Computed values

formula & space group & method & ΔHf [eV per atom] \\
\hline
tetragonal SrTc₂P₂ & #139 & DFT (r2SCAN) & -0.8 \\